First-principles data

Task: estimate the r2SCAN on r2SCAN+rVV10 geometries result for a free-standing (100) film of 6 cation layers cut from antipolar orthorhombic (Pbca) HfO2 (indexed on a 10.0 × 5.2 × 5.0 Å cell, with 3 H2O taken up on each face per 26 Å² cell) (remark: not checked against measurements; some molecules are loosely bound and turn easily; sensitive to the arrangement of H).
Answer: magnitude of the difference between its faces' vacuum levels 0.00 eV

Task: estimate the r2SCAN on r2SCAN+rVV10 geometries result for an M-phase (P21/c) Hf0.5Zr0.5O2 (111) film with 5 layers of metal ions and vacuum on both sides (alternating planes of hafnium and zirconium, uptake of 3 NH3 per 49 Å² cell on each face) (remark: not checked against measurements; sensitive to the arrangement of H).
Answer: magnitude of the difference between its faces' vacuum levels 0.60 eV